Formula & Space group & System & Method & Result \\
\hline
tetragonal ordered PtS$_{0.5}$Se$_{0.5}$ & No. 115 & neutral missing S atom, pure-element reservoirs, 32-atom supercell & DFT (PBEsol) & formation enthalpy 3.8 eV \\
hexagonal MgSc$_{4}$C$_{2}$S & No. 187 & neutral S on the C site, 32 atoms per supercell & OFR2 & DOS within ~0.4 eV of E$_{F}$ 0.511 states/eV per atom \\